First-principles data

[G0W0@ωB97X-D3(BJ)//ωB97X-D3(BJ)] gaseous Mo(PhEt)(CO)3, name: tricarbonyl(ethylbenzene)molybdenum (remark: not checked against measurements): binding energy of occupied level 19 counted down from the HOMO, degenerate levels counted once = 17.9 eV, binding energy of occupied level 20 counted down from the HOMO, degenerate levels counted once = 19.8 eV, binding energy of occupied level 21 counted down from the HOMO, degenerate levels counted once = 20.6 eV, binding energy of occupied level 22 counted down from the HOMO, degenerate levels counted once = 21.3 eV, binding energy of occupied level 23 counted down from the HOMO, degenerate levels counted once = 23.9 eV, binding energy of occupied level 24 counted down from the HOMO, degenerate levels counted once = 24.5 eV